1. Zr3O3N2 in C2/c: r²SCAN computed band gap E_g 3.26 eV
2. CuZn2AlSe4 in I-42m: DD-r2SCANH with spin-orbit coupling computed band gap E_g 2.46 eV
3. Cu3TaSeS3 in R3m: HSE06 computed band gap E_g 2.77 eV
4. HfZnP2 in P3m1: HSE06 computed band gap E_g 0.00 eV
5. BeAl2SiN4 in Pna21: HSE06 computed band gap E_g 6.17 eV
6. RbCu9HgMnSb4S13 in C2: HSE06 computed band gap E_g 1.85 eV
7. Al3VN4 in P63/mmc: r²SCAN computed band gap E_g 1.17 eV
8. wolframite-type InVO4 in P2/c: an optimally tuned hybrid with spin-orbit coupling computed band gap E_g 3.07 eV
9. BiCu24As7S32 in Cm: r2SCANh computed band gap E_g 0.44 eV
10. Cu3TaSe2S2 in Cmm2: HSE06 computed band gap E_g 2.60 eV
11. KBeVO4 in I-4: DD-r2SCANH computed band gap E_g 6.92 eV
12. Ti4Sn14IrNbO40 in P-1: r2SCANh computed band gap E_g 1.85 eV